We ran ωB97M-V/SMD//B3LYP-D4 on NH2O⁻-mediated Si–Ge bond scission in the SiGe model cluster SiH(GeH3)2-GeH3 in water (associative pathway, 3 additional explicit waters, etchant concentration 1 mol/L) (remark: this method missed its lab check; ωB97M-V's barriers for Ge and SiGe are far above those from measured etch rates) and found that its effective activation Gibbs energy at 25 °C (maximum rise above the lowest preceding minimum, reactants included) is 61.3 kJ mol⁻¹, its log10 of the reaction rate per bond in 1/s from the Eyring equation at 25 °C with 1 M etchant is 2.1 and its log10 k_Eyring (second order, per bond, k in L mol⁻¹ s⁻¹, dilute limit, 25 °C) is 2.1.
When 2H-MoS2 (P63/mmc) with Re on 3.12% of the Mo sites (5.8×10²⁰ cm⁻³) (bulk layered crystal, periodic array of neutral dopants, at the undoped r2SCAN+rVV10 lattice, no spin-orbit coupling) is calculated with r²SCAN on r²SCAN+rVV10 geometries (remark: not checked against measurements), the number of conduction-band electrons per donor is 1.
When the reaction O-H* + O-InEt2* → (O)2InEt* + C2H6 (later ligand exchange; following O-H* + InEt3 → O-InEt2* + C2H6; the grafted In is bonded to one O and one OH of the surface) on a-SiO2 surface with an areal OH density of 4.1 × 10¹⁴ cm⁻² (in-plane supercell area of 1.45 nm²) is calculated with HSE06-D3(BJ)//r²SCAN+rVV10 (remark: r2SCAN+rVV10 missed its lab check on barriers; one patch of a glass that a learned potential made), the barrier height ΔE‡ is 1.35 eV and the activation barrier for the reverse reaction, starting from the adsorbed products is 1.50 eV.
When a W–La defect pair (W_Hf–La_Zr) in HfZrO4 (#7) (polar orthorhombic phase, Hf and Zr in alternate (001) planes, charge -3, spin 1, about C1 symmetry, nucleus: O with 1 Hf at 2.06 Å, 1 W at 2.11 Å, 1 Zr at 2.12 Å and 1 La at 2.65 Å, 2.11 Å from the atom with the most spin) is calculated with PBEsol on HSE06 geometries, the isotropic ¹⁷O HFCC is 1.62 MHz, the electron–nuclear dipolar coupling constant T for ¹⁷O (A∥ = A_iso + 2T) is 2.51 MHz, the CQ(¹⁷O) is -2.41 MHz and the atomic spin population (Voronoi partitioning) is 0.086 electrons.
We ran rev-vdW-DF2 on subsurface interstitial F under the Ni-terminated δ-Ni2Si(100) surface (cell axes with b < a < c, 1.9 F/nm², most stable site 2.15–4.3 Å below the surface) (remark: this method missed its lab check on pure metals; metastable, as a structure with a displaced host atom lies lower) and found that its relative energy vs. surface F is 4.15 eV.
We ran HSE06 on a Si dangling bond (backed by two O and one Si) near the interface of SiO2 on Si(111) (1.4 Å into the amorphous SiO2 from interface 1, total charge 0, reaction: Si-H + HF → Si-F + H2) (remark: one path at one site in one model; an end point may not be fully relaxed; not checked against measurements) and found that its forward reaction barrier is 1.07 eV.
We ran r2SCAN on interstitial Na in the core of the full 60° dislocation of cubic Si (#227) (Burgers vector 1/2⟨110⟩, line along ⟨110⟩, glide plane (111), core structure: glide set, with a 5/7 ring and its core atoms paired along the line, one defect per 15.4 Å of line) (remark: this method missed its lab check) and found that its binding energy to the dislocation (positive = attractive) at a Fermi level 0.21 eV above the VBM is 1.96 eV and its binding energy to the dislocation (positive = attractive) at a Fermi level 0.34 eV above the VBM is 1.96 eV.
We ran RPBE//rev-vdW-DF2 on Pt(CO)* on Si-terminated PtSi(011) (b < a < c) at a preadsorbed Cl coverage of 5.1 nm⁻² (in-plane cell area 1.58 nm²) (remark: the same calculation in rev-vdW-DF2 missed its lab check on clean surfaces; the surface itself rearranges) and found that its formation energy w.r.t. Pt(s) + CH4(g) + H2O(g) + H2(g) is 2.16 eV and its adsorption energy difference from the bare surface (positive if weaker) is 1.09 eV.
When N2H4* → NH2NH* + H* on Mo(321) already carrying 3.6 × 10¹⁴ N(CH3)2/cm² (in-plane cell area 1.11 nm²) is calculated with rev-vdW-DF2 (remark: not checked against measurements), the reaction energy E_rxn, non-interacting separate adsorbates is -1.43 eV.
We ran transition-state theory on RPBE//r²SCAN+rVV10 on the reaction H2S → SH* + H* (dissociative adsorption) on pristine InAs(110) surface (A = 1.57 nm² per surface cell) (remark: r2SCAN+rVV10 missed its lab check on barriers) and found that its lg(k/s⁻¹), adsorbed state → TS, at 300 °C is 5.2 and its lg(k/s⁻¹), adsorbed state → TS, at 400 °C is 6.3.
We ran ωB97X-D3(BJ) on gaseous W(SiH2Cl)Cp2Cl and found that its μ_tot is 5.59 D.
When anatase TiO2 co-doped with 1 In and 1 Sb on Ti sites per 16 formula units (stress-free Pm cell, most stable ordering found, in the frame of the ideal anatase cell with a ≤ b) is calculated with LDA (remark: not checked against measurements), the unit-cell edge length a is 3.758 Å, the unit-cell dimension b is 3.772 Å, the unit cell parameter c is 9.633 Å and the cell volume divided by the number of formula units is 34.13 Å3.
When HCOOH* → COOH* + H* on Ru(0001) already carrying 5.9 × 10¹⁴ CO/cm² (in-plane cell area 1.02 nm²) is calculated with harmonic transition-state theory on rev-vdW-DF2 (remark: this method missed its lab check on clean surfaces' barriers; the barrier may be too high, as the path starts above the reactants' lowest state; any barrier to entering the layer is left out), the log₁₀ of the reaction probability per gas-surface collision at 300 °C, without blocking by the layer is -0.1.
We ran r²SCAN+rVV10 on an antiparallel bilayer of MoGe2N4 in AbBcBbA BaAcAaB stacking (sites lettered from the bottom, anions in capitals) (remark: not checked against measurements) and found that its computed energy band gap is 1.0 eV.
We ran PBEsol on r²SCAN geometries on interstitial Ta in RhSi (Pnma) (remark: not checked against measurements; it pushes an atom of Rh off its site) and found that its heat of solution of Ta from bulk tantalum is 3.93 eV.
We ran PBEsol on the band of the Al-O stretch of O bonded to Al and two Zn (one mode per cell) at the reacting site after the step O-H* + O-AlCl2* → (O)2AlCl* + HCl (earlier: AlCl3 monomer binds at O-H and loses Cl as HCl) on amorphous InGaZnO4 surface model (OH coverage = 6.9 nm⁻²) (in-plane cell area of 1.2 nm²) (remark: one small patch, and a learned potential made the glass; other bonds also changed, which the equation doesn't show; the product may have lower forms) and found that its average length of the stretching bonds is 1.743 Å.